First-principles data

crystal & symmetry & system & experimental value & theory & result \\
\hline
In2NiCo2 & R3m, rhombohedral & - & - & PBEsol & lowest optical phonon at the zone centre (negative if imaginary) 100.1 cm⁻¹ \\
TaAg3SSe3 & R3m, rhombohedral & -1% biaxial strain parallel to (11-20) & - & PBEsol & theoretical band gap 1.5 eV \\
Al3Hf4 & P6/mmm, hexagonal & +1.5% biaxial strain parallel to (0001) & - & r2SCAN & theoretical band gap 0.0 eV \\
hcp Co & P63/mmc & - & shear modulus = 75 GPa, Young's modulus = 207 GPa (298 K), C11 = 307 GPa (hcp, 298 K), C12 = 165 GPa (single crystal, 298 K) & PBEsol & density of states within about 0.2 eV of the Fermi level 0.851 states/eV per atom; spin polarisation near the Fermi level -62.50 %; shear modulus (Hill average) 120.1 GPa; Young's modulus (Hill average) 309.9 GPa; elastic constant C11 412.9 GPa; elastic constant C12 195.0 GPa \\
S (sulphur) & C2/c, monoclinic & under +4.5% shear between [010] and [001] & unstrained S (native sulfur, Fddd): band gap = 2.6 eV (approximate) & LDA & theoretical band gap 0.8 eV \\
AlMgAg2Sc4 & R-3m, rhombohedral & uniaxial strain ∥ [11-20]: +2.25%, transverse dimensions constant & - & r2SCAN & mean distance to the nearest neighbour 2.938 Å; shortest distance from Ag to its first shell of neighbours 2.926 Å; longest distance from Ag to its first shell of neighbours 3.578 Å \\
ZrSiSe4 & I4_1/amd, tetragonal & - & - & HSE06 & theoretical smallest direct gap 1.866 eV; shear modulus (Hill average) 35.09 GPa; Young's modulus (Hill average) 90.63 GPa; elastic constant C11 116.5 GPa; elastic constant C12 25.35 GPa; elastic constant C13 50.21 GPa \\
TiLa2MgO6 & R-3, rhombohedral & same cell size and shape as MgLa2SnO6 & - & r2SCAN & mean distance to the nearest neighbour 2.087 Å; mean distance from the Ti site to its 6 nearest neighbours 1.988 Å \\
AlB2-type chromium diboride & - & +2% biaxial strain parallel to (0001) & unstrained CrB2 (P6/mmm): band gap = 0 eV (a metal, no gap) & HSEsol & theoretical band gap 0.0 eV \\
H3Se2 & P1, triclinic & pressure: 2 GPa & - & rev-vdW-DF2 & electron effective mass 0.33 m_e \\
Sc4GaN5 & I4/m & - & - & PBEsol & theoretical band gap 0.5 eV \\
CaK2H4 & I4/mmm, tetragonal & - & - & LDA & elastic constant C33 48.48 GPa; elastic constant C44 13.65 GPa; Poisson's ratio (Hill average) 0.220; longitudinal speed of sound in a polycrystal 5.301 km/s; transverse speed of sound in a polycrystal 3.178 km/s; elastic Debye temperature 399.2 K \\
tetragonal YC2 & I4/mmm & +2% uniaxial strain along [110] & unstrained YC2 (CaC2 type, I4/mmm): density = 4.528 g/cm³; unstrained YC2 (tetragonal, CaC2 type, I4/mmm): a = 3.66, c = 6.169 Å & r2SCAN & lattice constant a 3.705 Å; lattice constant c 6.181 Å; density 4.423 g/cm³; mean distance to the nearest neighbour 1.677 Å; shortest distance from Y to its first shell of neighbours 2.444 Å; longest distance from Y to its first shell of neighbours 2.729 Å \\
Ga2AlZnBa & Imm2, orthorhombic & - & - & r2SCAN & density 5.538 g/cm³; mean distance to the nearest neighbour 2.798 Å; lattice constant a 4.433 Å; lattice constant b 4.445 Å; lattice constant c 11.23 Å; mean distance from the Al site to its 4 nearest neighbours 2.667 Å \\
HgCd3Se2Te2 & R3m & -3% biaxial strain in the (10-10) plane & - & SOGGA & volume 30 Å³/atom \\
C6H8I4Hg2N2 & P-1, triclinic & - & - & DD-RSH-CAM & theoretical band gap 4.5 eV \\